Computed values

## reaction Ir(cod)(Cp)* → Ir(Cp)* + cod* on Ir(100), cod: 1,5-cyclooctadiene
harmonic transition-state theory on r2SCAN+rVV10//rev-vdW-DF2 results
remark: the same calculation in rev-vdW-DF2 missed its lab check on barriers; only an estimate, as no saddle converged
log10(kf/s⁻¹) at 200 °C: -20.6
log10(kf/s⁻¹) at 300 °C: -14.8
log10(kf/s⁻¹) at 400 °C: -10.7
log₁₀(k_−1/s⁻¹), reverse step, per site with θ = 1 for each reacting adsorbate, T = 300 °C: -46.5
log10 of the reaction probability per gas-surface collision at 300 °C: -13.2

## In-Ga-Zn oxide (amorphous, 3:2:1 metal atomic ratio), O atom (bonded to 2 In, 1 Ga and 1 Zn; 3.15 Å from the defect) at interstitial H (charge -1; as H on metal; nearest metals In at 1.8 Å, In at 1.9 Å, Zn at 3.0 Å, In at 3.2 Å and Ga at 3.2 Å)
DFT (r2SCAN) results
remark: not checked against measurements; a learned potential made the glass; usually not the lowest form at this charge; includes a lasting rearrangement of the glass; without the cell's charged background, about 0.2 eV higher per unit of positive charge; with the core hole its sign may differ
initial-state chemical shift of the O 1s binding energy from its mean in the defect-free film: 0.24 eV
initial-state O 1s core-level binding energy shift relative to the same atom in the defect-free structure: 0.04 eV

## O vacancy with added F near the interface of SiO₂ on the polar faces of GaN, interface 1, GaN (0001) (Ga face)/amorphous SiO₂, d = 1.2 Å into the SiO₂
DFT (r2SCAN) results
remark: one site in one model; not checked against measurements
energy change upon passivation, with atoms supplied by or released as F₂ molecules and the Fermi energy at the center of the GaN bandgap (negative when exothermic): -5.08 eV
reaction energy of passivation by HF with 1/2 H₂ released (negative if exothermic), EF at mid-gap of GaN: -2.27 eV

## clean Ge(001)-(2×1) apart from the reaction site, reaction Al(CH3)2* → AlCH3* + CH3* (decomposition of an adsorbed fragment; the group's CH3 moves to a surface Ge atom that is three or more bonds from its site, and its Al atom bonds to a surface Ge atom that is two bonds from its site) at the two atoms of one dimer (Ge-Al(CH3)2 and Ge-CH3), lateral cell area of 2.56 nm²
rev-vdW-DF2//r2SCAN+rVV10 results
remark: r2SCAN+rVV10 missed its lab check on barriers; a state with two lone dangling bonds may have a lower, spin-polarized form
activation barrier: 0.57 eV
activation energy of the reverse reaction: 0.36 eV

## HMe-amd adsorbed on Al-terminated Ni2Al3(10-11), HMe-amd: N,N'-dimethylacetamidine
optB88-vdW//rev-vdW-DF2 results
remark: the same calculation in rev-vdW-DF2 missed its lab check on binding energies
Gibbs adsorption energy within the harmonic approximation at 200 °C and 10 Pa: -1.11 eV
Gibbs adsorption energy within the harmonic approximation at 300 °C and 10 Pa: -0.78 eV
Gibbs adsorption energy within the harmonic approximation at 400 °C and 10 Pa: -0.46 eV

## tetragonal AlGaSb₂ (P-4m2), strontium-on-gallium substitution, ordered structure, atoms exchanged with the bulk elements
r2SCAN+rVV10 with HSE06 band edges results
remark: not converged with the cell's size; not checked against measurements
midgap formation energy: 0.46 eV
most stable charge state with the Fermi level at midgap: -1 e

## InP (F-43m) with Ca replacing 3.12% of the In atoms (6.1×10²⁰ cm⁻³), periodically repeated neutral impurity, at the pure host's r2SCAN+rVV10 lattice constants, SOC not included
DFT (r2SCAN) results
remark: not checked against measurements
number of free holes contributed by each dopant atom: 1

## tetragonal TiO₂ (I4₁/amd), anatase, pulled along [001] with all other stresses relaxed to zero
DFT (r2SCAN) results
minimum phonon frequency over q-points commensurate with a small supercell at a tensile strain of 12.5% (excluding acoustic modes at Γ, imaginary given as negative): 1.28 THz
minimum phonon frequency over q-points commensurate with a small supercell at a tensile strain of 15% (excluding acoustic modes at Γ, imaginary given as negative): 1.00 THz

## cubic SiC (F-43m), In_Si at the Si core of the 90° Shockley partial dislocation, Burgers vector 1/6⟨112⟩, line along ⟨110⟩, glide plane (111), core structure: glide set, with the double-period reconstruction, one defect per 12.3 Å of line
DFT (r2SCAN) results
remark: not checked against measurements
core-site defect level (+1/-1) above bulk Ev: 0.80 eV
(0/-1) transition level above the bulk valence band maximum for the defect in bulk material: 0.29 eV

## ZrHfO₄ (Pc), complex formed by a scandium-on-hafnium substitution and a carbon-on-oxygen substitution, polar orthorhombic phase, Hf and Zr in alternate (001) planes, charge +2, spin 1/2, on the O site with 1 Hf and 2 Zr at a mean 2.11 Å, about C1 symmetry, nucleus: O with 1 C at 1.41 Å, 2 Zr at 2.19 to 2.35 Å and 1 Hf at 2.25 Å, 1.41 Å from the atom with the most spin
hybrid DFT (HSE06) results
Fermi contact hyperfine coupling a_iso of ¹⁷O: -7.05 MHz
¹⁷O anisotropic HFCC A_aniso (A∥ = A_iso + 2A_aniso): -11.1 MHz
¹⁷O NQCC: -6.47 MHz
EFG asymmetry parameter η: 0.15
site spin magnetisation (Voronoi-cell integration): 0.064 electrons
site-projected net spin of s character (PAW sphere): 0.001 electrons

## hexagonal VSi₂ (P6₂22), one He atom captured by the V monovacancy, He coordinated by 10 Si and 4 V
DFT (r2SCAN) results
shortest He-Si interatomic distance: 2.45 Å
shortest He-V interatomic distance: 3.11 Å
He offset from the closest perfect-lattice V position (a vacancy): 0.00 Å

## monoclinic Ga₂O₃, potassium-on-gallium substitution, charge +1, spin 3/2, on the Ga site with 4 O at a mean 1.84 Å, about C1 symmetry, nucleus: O with 2 Ga at 1.86 to 1.88 Å and 1 K at 2.31 Å, 3.84 Å from the atom with the most spin
PBEsol on HSE06 geometries results
remark: a lower, rearranged state exists; the sign means little, as η is near 1
¹⁷O NQCC: 9.63 MHz

## non-crystalline InGaZnO₄ bearing 6.9 surface OH groups per nm², reaction O-H* + ZrCl4 → O-ZrCl3* + HCl (first ligand exchange), lateral cell size 1.16 nm²
RPBE//r2SCAN+rVV10 results
remark: not checked against measurements; includes a rearrangement of the surface; one patch of a glass that a learned potential made; other bonds change too
ΔE_ads of the pre-reaction complex (negative when bound): -0.96 eV

## the aqueous cleavage of the Ge-Si bond of Ge(OH)3-SiH3 (a cluster model of SiGe) by F⁻ with NH4⁺, 3 further explicit waters, etchant at 1 mol/L, its parts already together, associative path
PBE0-D3(BJ)/SMD//B3LYP-D4 results
remark: this method missed its lab check; ωB97M-V's barriers for Ge and SiGe are far above those from measured etch rates
maximum Gibbs energy rise from the reactants or any minimum to a later transition state at 25 °C: 147.3 kJ/mol
log₁₀(k_TST/s⁻¹) per bond (25 °C, [preassociated etchant] = 1 M): -13.0

## (001) SnF₄, reaction Sn* + 4 F* + 3 Ga(NMe2)3(g) → Sn vacancy + SnF(NMe2)3(g) + 3 GaF(NMe2)2(g) at a top Sn atom (originally bonded to 6 F), A = 1.65 nm² per surface cell
RPBE//r2SCAN+rVV10 results
remark: r2SCAN+rVV10 missed its lab check on which materials etch
overall reaction energy, normalised to the number of atoms removed: 0.65 eV

## GaN, complex formed by a vacant nitrogen site and a scandium-on-gallium substitution, charge +2, spin 1/2, about Cs symmetry, nucleus: Sc with 3 N at 2.02 to 2.05 Å, part of the defect and with the most spin
DD-PBE0 on HSE06 geometries results
remark: not checked against measurements
CQ(⁴⁵Sc): -33.9 MHz

## GaP, potassium-on-gallium substitution
r2SCAN with HSE06 band edges results
zero-phonon transition energy for hole capture by the q = -2 defect: 1.30 eV
relaxation energy E_rel (hole capture, initial charge -2): 0.35 eV
average phonon energy for hole capture in charge state -2: 23 meV
lower limit on the Huang–Rhys factor for hole capture by a center of charge -2: 15.3
classical activation barrier to radiationless hole capture at a centre of charge -2: 0.65 eV
full width at half maximum of the emission band at 300 K for hole capture at charge -2: 0.33 eV

## sapphire (Al₂O₃), complex formed by a zinc-on-aluminum substitution and a carbon-on-oxygen substitution, charge +2, spin 1/2, about C1 symmetry, nucleus: O with 1 C at 1.42 Å and 3 Al at 1.90 to 2.16 Å, 1.42 Å from the atom with the most spin
hybrid DFT (HSE06) results
Fermi contact hyperfine coupling a_iso of ¹⁷O: -9.45 MHz
¹⁷O anisotropic HFCC A_aniso (A∥ = A_iso + 2A_aniso): -13.9 MHz
¹⁷O NQCC: -7.77 MHz
EFG asymmetry parameter η: 0.46
site spin magnetisation (Voronoi-cell integration): 0.073 electrons
site-projected net spin of s character (PAW sphere): 0.001 electrons

## CHCCHCH(O)CC adsorbed on Rh(100)
RPBE//rev-vdW-DF2 results
remark: the same calculation in rev-vdW-DF2 missed its lab check
formation energy referenced to gas-phase CH₄, H₂O and H₂: 9.12 eV

## solid Ni (Fm-3m), etch reaction Ni(s) + 4 PF3(g) → Ni(PF3)4(g)
rev-vdW-DF2//r2SCAN+rVV10 results
remark: only r2SCAN+rVV10 has a lab check's verdict
overall reaction energy, normalised to the number of atoms removed: -1.88 eV

## H-passivated Si(110) (initially one H per top-layer Si) with HF added at a coverage of 1.6 nm⁻², recoil ejection of SiHF2 from the surface, one run with SiHF₂ recoiling as a unit at an initial 4.869 eV along the outward normal, bound to the surface by 1 Si–Si bond, its Si starting 0.91 Å below the uppermost atom, 1.25 nm² supercell at 0 K
r2SCAN molecular dynamics results
force pulling the SiHF₂ fragment back toward the surface at 14.8 fs: 2.01 eV/Å
force pulling the SiHF₂ fragment back toward the surface at 29.8 fs: 2.08 eV/Å
force pulling the SiHF₂ fragment back toward the surface at 47.8 fs: 1.95 eV/Å
force pulling the SiHF₂ fragment back toward the surface at 70.3 fs: 1.74 eV/Å
force pulling the SiHF₂ fragment back toward the surface at 103.3 fs: 1.37 eV/Å

## amorphous InGaZnO₄ with an amorphous HfO₂ overlayer, Ga atom (bonded to 3 O at 1.83 to 1.94 Å and 1 In at 2.64 Å; 2.3 Å from the defect's centre; 6.8 Å into the amorphous InGaZnO4 from the other interface) at an O vacancy with added 2 H (charge +2; 5.1 Å into the amorphous InGaZnO4 from the interface) in a stack
r2SCAN ΔSCF on HSE06 geometries results
remark: atoms' shifts narrowly missed their lab check; one small model of the interface; includes a wider rearrangement of the stack; the passivant doesn't stay bonded at the defect
ΔEB(Ga 2p) relative to the same atom in the defect-free system: 0.24 eV

## α-cristobalite SiO2(101) with 4.9 single silanols per nm², band of the O-H stretch of weakly hydrogen-bonded OH bonded to Si (the lower in wavenumber of 2 such; one mode per cell) at the reacting site before the step O-HfI3* + H2O → O-HfI2(OH)* + HI (earlier: HfI4 binds at O-H and loses I as HI), 1.6 nm² cell
r2SCAN+rVV10 results
average interatomic distance in the bonds that stretch: 0.966 Å
interatomic force constant along the bond axis, from the Cartesian Hessian: 47.2 eV/Å²
H-bond length d(H···I): 2.76 Å

## Cl-terminated Si₀.₅Ge₀.₅(100)-(2×1) with one Cl per dimer atom, etch step (*Si)SiCl3 → *SiCl + SiCl2(g) (SiCl2 leaving; once the site has reacted with 2 Cl2), Si site (starting bonds Cl 2.05, Cl 2.05, Cl 2.06, Si 2.46 Å) whose 2.06 Å and 2.46 Å bonds are both broken, cell area 1.22 nm²
r2SCAN+rVV10 results
remark: includes the strain of a crowded layer; one random arrangement of the alloy
zero-point vibrational energy correction to the barrier: -0.03 eV